First-principles data

crystal; space group; case; method; result
tetragonal strontium gallium tantalate; I4/m; +0.5% isotropic strain within the (001) plane; PET-OMat-S+D3(BJ) (machine-learned potential); "energy relative to the unstrained structure 0.484 meV/atom; mean in-plane stress σ_∥ (positive = tensile) 1.239 GPa"
HfMoN2; P3m1; -2.4% biaxial strain in the (0001) plane; GGA-PBEsol; perpendicular strain ε_⊥ along the (0001) normal 1.286 %
monoclinic FeSbS4; Cm; -; PBE+D3(BJ); "shortest Fe–neighbor distance in the first coordination shell 2.305 angstrom; maximum distance from Fe to its first-shell neighbors 2.329 angstrom"
tetragonal ZnCuO2; P4mm; -; rev-vdW-DF2; "mean density of states in a window of roughly ±0.2 eV centred on E_F 0.216 states/eV per atom; average Fermi velocity 5.493 10⁵ m/s"